| crystal | symmetry | case | theory | remark | result |
|---|---|---|---|---|---|
| SrAuGa$_{6}$ | P4/mmm | - | r²SCAN | - | volume 20.1 Å³/atom |
| LaNi$_{4}$Ge | Cmmm | - | r²SCAN | - | volume 14.5 Å³/atom |
| KWSbO$_{6}$ | Ima2 | - | r²SCAN | - | magnetic moment per atom 0.00 Bohr magnetons per atom |
| SrAl2O4 | P63 | interstitial H | r²SCAN | - | binding energy E$_{b}$ of one inserted H atom -2.26 eV; ΔV$_{rel}$(H_i) 1.4 Å^3; change in total magnetic moment of the cell on adding one H atom 1 Bohr magnetons |
| AgHg$_{2}$GaSe$_{4}$ | I-42m | $\mathrm{V_{Ag}}^{0}$ defect, Ag-rich | r2SCAN+rVV10 | - | E$_{f}$ 0.79 eV |
| Ca2LaGeN | P4/mmm | - | r²SCAN | - | volume 23.1 Å³/atom |
| LaPd$_{2}$Au$_{4}$ | I4/mmm | - | r²SCAN | - | volume 19.2 Å³/atom |
| Ba$_{2}$Nb$_{2}$O$_{7}$ | Cmc2$_{1}$ | (010) surface | r²SCAN | - | valence band maximum below the vacuum level 6.96 eV |
| NaCeS$_{2}$ | R-3m | - | r²SCAN | - | calculated smallest valence-to-conduction band separation at the same k-point 0.86 eV; calculated E$_{g}$ (with SOC) 0.80 eV |
| Ti$_{6}$GaC | R-3 | - | r²SCAN | - | E$_{form}$ -0.38 eV per atom |
| Ba$_{4}$CoO$_{6}$ | R-3c | (12-32) surface, spin polarisation off | r2SCAN+rVV10 | - | γ$_{surf}$ 0.81 J/m² |
| K2NiF4-type Ba$_{2}$SnO$_{4}$ | - | - | evGW0 from r2SCAN | - | minimum direct band gap (evGW0) 5.40 eV |
| TlBiP$_{2}$S$_{6}$ | P2$_{1}$ | - | r2SCAN+rVV10 | - | D$_{calc}$ 4.65 g/cm^3; E$_{hull}$ (compound itself excluded from the hull) -17 meV atom⁻¹; energy of cohesion 3.48 eV per atom |
| ordered Mg$_{0.8}$Cd$_{0.2}$Se | P3m1 | $\mathrm{Li_{Mg}}$ defect | r2SCAN+rVV10, against HSE06's band edges | - | distance of the deepest charge transition level from the closer band edge 0.52 eV; acceptor ionization energy ΔE$_{A}$ from the valence band edge 0.52 eV; defect capture barrier E$_{b}$ (classical) 0.37 eV; photon energy at the acceptor emission maximum 1.17 eV |
| La2I3Cl3 | P-6 | - | r2SCAN+rVV10 | - | calculated band gap 3.11 eV |
| Rb2AgVS4 | Fddd | - | a fit to the RPA's screening (on r2SCAN's bands) | - | inverse screening length 1.22 Å⁻¹ |
| La$_{2}$MgNi$_{9}$ | R3m | - | r²SCAN | - | current spin polarization (I$_{maj}$ − I$_{min}$)/(I$_{maj}$ + I$_{min}$) -23 %; minimum plasma frequency over all directions 1.92 eV; highest Drude plasma frequency along any direction 2.30 eV; resistivity–mean free path product 21.3 10⁻¹⁶ Ω m²; product of bulk resistivity and mean free path along the most favourable axis 20.0 10⁻¹⁶ Ω m²; product of bulk resistivity and mean free path along the least favourable axis 24.6 10⁻¹⁶ Ω m² |
| La$_{4}$Ru$_{2}$Cl | R-3m | - | r2SCAN+rVV10 | - | magnetic moment per atom 0.00 Bohr magnetons per atom |
| La4AuBr5 | C2/m | - | r2SCAN+rVV10 | - | magnetic moment per atom 0.00 Bohr magnetons per atom |
| Sr2CaTi3O9 | P4/mmm | (110) surface | r²SCAN | - | γ$_{surf}$ 1.15 J/m² |
| Tl$_{2}$TiO$_{3}$ | Pnma | (001) surface | r²SCAN | perhaps lowered by a distortion | γ$_{surf}$ 0.26 J/m² |
| ordered CuBSe$_{0.5}$S$_{1.5}$ | C2 | - | r²SCAN | - | elastic shear modulus 64 GPa; Young modulus 163 GPa |
| NbIr | Pmma | (111) surface | r²SCAN | - | γ$_{surf}$ 2.53 J/m² |
| Al$_{2}$Ge$_{2}$O$_{7}$ | C2/c | (11-2) surface | r²SCAN | - | γ$_{surf}$ 1.41 J/m² |